{"compound": "FrCuSb2S4", "space_group": "#15", "method": "r2SCAN+rVV10", "V_zz(Sb) [×10²¹ V/m²]": -25.2, "electric field gradient asymmetry η at the antimony nucleus": 0.57, "magnitude of C_Q(Sb) [MHz]": 330, "maximum antimony nuclear quadrupole resonance (NQR) frequency [MHz]": 93.9}
{"compound": "NpNiSi3", "space_group": "#107", "method": "r²SCAN", "ρλ along the worst axis [×10⁻¹⁶ Ω m²]": 37.3, "degree of transport spin polarisation [%]": -24}